Simulation summary

tetragonal LaYO$_{2}$H$_{2}$ in No. 129
functional: vdW-DF-cx
electron band mass: 0.79 m0

monoclinic Ga$_{3}$AlSbPAs$_{2}$ in No. 6
functional: r2SCAN
electron band mass: 0.17 m0

monoclinic GeSi$_{3}$O$_{8}$ in No. 5
functional: r2SCAN
electron band mass: 0.57 m0

monoclinic Mg$_{5}$HgSTe$_{2}$Se$_{3}$ in No. 8
functional: PBEsol
electron band mass: 0.16 m0

orthorhombic magnesium zinc cadmium oxide (MgZnCd$_{2}$O$_{4}$) in No. 38
functional: PBEsol
electron band mass: 0.10 m0

cubic GaB$_{3}$As$_{4}$ in No. 215
functional: PBEsol
electron band mass: 0.26 m0

rhombohedral potassium rubidium gold antimonide (K$_{2}$RbAu$_{3}$Sb$_{2}$) in No. 160
functional: PBEsol
electron band mass: 0.23 m0

monoclinic sodium lithium niobium bromide (NaLiNb$_{2}$Br$_{12}$) in No. 7, 2D slab, 2-layer slab
functional: PBE+D3(BJ)
remark: doubtful
electron band mass: 1.72 m0